First-principles data

The reaction Ga(CH3)2* → GaCH3* + CH3* (decomposition of an adsorbed fragment; the group's CH3 moves to a surface Ge atom that is three or more bonds from its site, and its Ga atom bonds to a surface Ge atom that is bonded to its site) at neighbouring atoms of two dimers in one row (Ge-Ga(CH3)2 and Ge-CH3) on otherwise adsorbate-free Ge(001)-(2×1) (2.56 nm² simulation cell) was studied in transition-state theory on rev-vdW-DF2//r2SCAN+rVV10 (remark: r2SCAN+rVV10 missed its lab check on barriers; a lower path may exist; the surface rearranged as it relaxed), where its log10 of the rate constant in s⁻¹ at 300 °C equals 6.1, its log10 of the rate constant in s⁻¹ at 400 °C equals 6.9 and its log10 of the rate constant in s⁻¹ at 500 °C equals 7.5.